{"compound": "Zn5GaAl6", "space_group": "P2/m", "method": "r²SCAN", "average Bader volume per Zn atom [Å3]": 16.6, "average Bader volume per Ga atom [Å3]": 19.1, "average Bader volume per Al atom [Å3]": 13.9}
{"compound": "Zr2Au4Zn3", "space_group": "C2/m", "method": "r²SCAN", "perceptual lightness L*": 78, "a*": 1, "yellowness (b*)": 2, "CIELAB chroma C*": 2}
{"compound": "monoclinic MoTa₆W₃", "space_group": "P2₁/m, no. 11", "method": "r²SCAN", "Ta 5d orbital occupancy per atom": 4.0, "occupied Ta 5d band centre relative to EF [eV]": -2.02, "W 5d orbital occupancy per atom": 5.0, "occupied W 5d band centre relative to EF [eV]": -2.03, "Mo 4d orbital occupancy per atom": 5.3, "occupied Mo 4d band centre relative to EF [eV]": -1.93}
{"compound": "tetragonal RhRu₄V₅", "space_group": "P4/mmm, no. 123", "method": "r²SCAN", "reflectance dip wavelength [nm]": 510, "dip reflectivity R_dip [%]": 55}
{"compound": "orthorhombic Bi₂S₂Se", "space_group": "Immm, no. 71", "method": "r2SCAN+rVV10", "hole effective mass along [010] [m_e]": 0.13, "hole effective mass along the c axis [m_e]": 0.79, "a-axis hole effective mass [m_e]": 0.84}
{"compound": "orthorhombic IrLa₂Sn₄", "space_group": "Amm2, no. 38", "method": "r²SCAN", "average volume per atom [Å³/atom]": 27.2}
{"compound": "triclinic C₁₀H₇ClN₄O₇", "space_group": "P1̄, no. 2", "method": "r2SCAN+rVV10", "conduction-band effective mass [m_e]": 23.00}
{"compound": "cubic NiNpOsU", "space_group": "F4̄3m, no. 216", "method": "r²SCAN", "unscreened Drude plasma energy [eV]": 1.52, "lowest plasmon energy [eV]": 15.34, "opaque-surface solar absorptance α_sol [%]": 36, "daylight transmission at 10 nm thickness [%]": 9, "mean ε2 over 800–2500 nm (interband only, no Drude term)": 50}
{"compound": "trigonal AcFeO₆Sb", "space_group": "P3̄1c, no. 163", "method": "r2SCAN+U", "Fe 3d orbital occupancy per atom": 5.6, "band center ε_3d − E_VBM of occupied Fe states [eV]": -5.91, "Ac 6d orbital occupancy per atom": 0.9, "band center ε_6d − E_VBM of occupied Ac states [eV]": -3.24, "Ac 5f orbital occupancy per atom": 0.4, "band center ε_5f − E_VBM of occupied Ac states [eV]": -2.66}
{"compound": "monoclinic AgAu₂CsSe₂", "space_group": "C2/m, no. 12", "method": "r²SCAN", "r2SCAN band gap without spin-orbit coupling [eV]": 1.72}
{"compound": "monoclinic Rh₆TaZr₅", "space_group": "C2/m, no. 12", "method": "r²SCAN", "elastic constant C46 [GPa]": 4.0}
{"compound": "hexagonal InRuY", "space_group": "P6̄2m, no. 189", "method": "r²SCAN", "real permittivity ε′ at 633 nm": -6.3, "imaginary dielectric function ε2(633 nm)": 21}
{"compound": "monoclinic CrF₆In₂", "space_group": "C2/m, no. 12", "method": "r2SCAN+U+rVV10", "volumetric mass density [g/cc]": 5.09}
{"compound": "monoclinic AsSbSr", "space_group": "P2₁/m, no. 11", "method": "r2SCAN+rVV10", "absorptive part of the interband relative permittivity at 3 eV": 10, "absorptive part of the interband relative permittivity at 5 eV": 8.2}
{"compound": "orthorhombic Ga₄LaRh", "space_group": "Cmcm, no. 63", "method": "r²SCAN", "reflectivity at 450 nm [%]": 58, "reflectivity at 550 nm [%]": 60, "reflectivity at 633 nm [%]": 64, "reflectivity at 650 nm [%]": 65}
{"compound": "monoclinic FeH₂O₁₀P₃", "space_group": "P2₁/c, no. 14", "method": "HSE", "computed band-gap energy [eV]": 4.41}